First-principles data

thulium rhodium silicide (TmRh6Si4) in #187 was studied in r2SCAN, where its volume equals 14 Å³/atom.
K3Tl(TeO3)2 in #147 was studied in Boltzmann equation in r2SCAN, where its mean width of the phonons, as a share of their frequency, at 300 K by the Boltzmann equation in r2SCAN equals 19.00 %.